DFT results

r²SCAN+SOC gives orthorhombic intermetallic LaIn2 (Cmmm) (same cell size and shape as CeIn2) a near-Fermi-level density of states (DOS, window half-width ≈ 0.4 eV) of 0.581 states/eV per atom.